DFT results

compound & system & method & remark & result \\
\hline
N2 adsorbed on bare GaN(10-10) & coverage 1.01 per nm², intact & r2SCAN+rVV10 & - & net Bader charge on the adsorbate 0.00 e; vacuum level shift on adsorption -0.28 eV \\
aniline adsorbed on Si0.5Ge0.5(100)-(2×1), with one H on each dimer atom & molecular adsorption, coverage 0.82 nm⁻² & r2SCAN+rVV10 & not checked against measurements; one random arrangement of the alloy & adsorption energy (negative if bound) -0.40 eV \\
amorphous HfO2 with 6.7 OH per nm² & methoxo(methyl)bis(methylcyclopentadienyl)hafnium adsorbed on a full inhibitor layer of acetylacetone (enol) (bound by Hacac + OH* → C5H7O2* + H2O; 3.3 per nm²), 1.19 nm² cell & transition-state theory on optB88-vdW//r2SCAN+rVV10 & not checked against measurements; one patch of a glass that a learned potential made; with estimated vibrations & Arrhenius activation energy of molecular desorption (250 °C) 0.89 eV; log10 of the rate constant of molecular desorption in s⁻¹ (150 °C) 8.1; log10 of the rate constant of molecular desorption in s⁻¹ (250 °C) 10.1; log10 of the rate constant of molecular desorption in s⁻¹ (350 °C) 11.5 \\
RhCl2* on Si-precovered Rh(111), 15.9 Si nm⁻² & 1.01 nm² of surface per periodic cell & r2SCAN+rVV10//rev-vdW-DF2 & the same calculation in rev-vdW-DF2 missed its lab check on clean surfaces; a bond is so stretched that an adsorbate may be little more than its pieces; the slab's lower magnetic state isn't used & formation energy (against Rh(s), HCl(g) and H2(g)) -2.40 eV; change in adsorption energy from the clean surface (positive if weaker) -0.81 eV \\
the gas-phase dissociative ionization e⁻ + 1,3-C4F6 → C2F3⁺ + C2F3 + 2 e⁻ & parent molecule: hexafluoro-1,3-butadiene & r2SCAN-D4//ωB97X-D3(BJ) & a ground state's spin is unsure & thermochemical threshold energy at 0 K 14.86 eV \\
gaseous Si(GeH3)F3 & name: trifluoro(germyl)silane & ωB97M-V//ωB97X-D3(BJ) & - & share of the extra electron's orbital in the relaxed anion that lies outside the free atoms' occupied shells 10 %; root-mean-square radius of the extra electron's orbital in the relaxed anion 2.3 Å \\
gaseous iPr & name: isopropyl radical & binary-encounter-Bethe (BEB) theory on Hartree-Fock orbitals with an ωB97M-V threshold & not checked against measurements & total electron-impact ionization cross section at 8 eV 0.0517 Å²; total electron-impact ionization cross section at 10 eV 0.306 Å²; total electron-impact ionization cross section at 12 eV 0.532 Å²; total electron-impact ionization cross section at 15 eV 1.04 Å²; total electron-impact ionization cross section at 20 eV 2.83 Å²; total electron-impact ionization cross section at 30 eV 5.58 Å² \\
rhombohedral LaAlO$_3$ & complex of a vacant O site and a vacant O site, most favourable atomic arrangement for each defect charge & HSE & rough, as the host's stress is far from linear; not checked against measurements & change in formation energy at a hydrostatic volume change of -1.5% (charge 0) -47 meV; change in formation energy at a hydrostatic volume change of +1.5% (charge 0) 33 meV; change in formation energy at +2% biaxial strain in the (001) plane (charge 0) 40 meV; change in formation energy at -1% strain under uniaxial stress along [100] in the most favourable orientation (charge 0) -46 meV; change in formation energy at +1% strain under uniaxial stress along [100] in the most favourable orientation (charge 0) -5 meV \\
InP (F-43m) at a substitutional Ge doping level of 6.1×10²⁰ cm⁻³ (P-site dopant fraction x = 3.12%) & periodic dopant array, charge state q = 0, cell fixed to the undoped r2SCAN+rVV10 lattice, no SOC & TASK on r2SCAN geometries & not checked against measurements & spectral weight kept by the unfolded band (at the Fermi surface) 69 %; share of the band on Ge (at the Fermi surface) 13 %; share of the band on the replaced atom before doping (at the Fermi surface) 2.3 % \\
Ge(100)-(2×1), with one H on each dimer atom & band of the Ge-H stretch of GeH bonded to three Ge (4 modes per cell) at the reacting site before the step Ge-H* + Hf(NMe2)4 → Ge-Hf(NMe2)3* + HNMe2, 1.3 nm² cell & r2SCAN+rVV10 & - & mean length of the stretching bonds 1.541 Å; Cartesian force constant between the bond's two atoms (along the bond) 15.0 eV/Å² \\
acac ligand detachment from Ru(acac)3* to give Ru(acac)2* + acac* on Ru(0001) with H preadsorbed at 5.0 × 10¹⁴ atoms/cm² & 1.59 nm² cell, acac: acetylacetonate & optB88-vdW//rev-vdW-DF2 & the same calculation in rev-vdW-DF2 missed its lab check on clean surfaces' barriers; the search may have missed a lower arrangement of the layer; DFT didn't follow the whole path; the clean surface's value is doubtful & energy of the transition state less that on the clean surface, both relative to the gas 0.15 eV \\
ionizing collision of an electron with a free SnH(SiH$_3$) molecule producing Sn(SiH$_3$) + H⁺ + 2e & - & r2SCAN-D4//ωB97X-D3(BJ) & not checked against measurements & thermochemical threshold energy at 0 K 16.10 eV \\
V_O in amorphous In-Ga-Zn-O (In:Ga:Zn = 1:3:6 at. ratio) & averaged over sites & DD-PBE0 + transition-state theory with r2SCAN prefactors & a learned potential made the glass; not checked against measurements; in r2SCAN it would probably ionise first at most sites; a larger cell would probably lower r2SCAN's barrier at most sites & log10 of the lowest-barrier hop's rate per second (charge 0, the vacancy moves, at 100 °C) -9.4; log10 of the lowest-barrier hop's rate per second (charge 0, the vacancy moves, at 250 °C) -2.7; log10 of the lowest-barrier hop's rate per second (charge 0, the vacancy moves, at 400 °C) 1.1 \\
transformation of surface-bound Cp into surface-bound CHCHCHCHCH on Ir(111) & - & harmonic transition-state theory on RPBE//rev-vdW-DF2 & - & log10 of the forward rate constant in s⁻¹ (200 °C) 0.9; log10 of the forward rate constant in s⁻¹ (300 °C) 3.0; log10 of the forward rate constant in s⁻¹ (400 °C) 4.5; log10 of the backward rate constant in s⁻¹ (300 °C) 4.3 \\
a free-standing (111) film of 2 cation layers cut from cubic (Fm-3m) ZrO2 & bare, held to its symmetry & PBEsol on r2SCAN+rVV10 geometries & not checked against measurements; keeps its phase only while its symmetry is held & surface energy (mean of both faces) 1.0 J/m²; energy relative to the bulk monoclinic (P21/c) phase 833.6 meV per cation; magnitude of the difference between its faces' vacuum levels 0.00 eV \\
amorphous SiO$_2$ with 4.1×10¹⁴ OH/cm² & Si2H6 adsorbed, 1.45 nm² supercell & transition-state theory on ωB97M-V//r2SCAN+rVV10 & not checked against measurements; one patch of a glass that a learned potential made; the slab has a lower form & Arrhenius activation energy of molecular desorption (250 °C) 0.45 eV; log10 of the rate constant of molecular desorption in s⁻¹ (150 °C) 10.0; log10 of the rate constant of molecular desorption in s⁻¹ (250 °C) 11.0; log10 of the rate constant of molecular desorption in s⁻¹ (350 °C) 11.7; log10 of the rate constant of molecular desorption in s⁻¹ (450 °C) 12.2 \\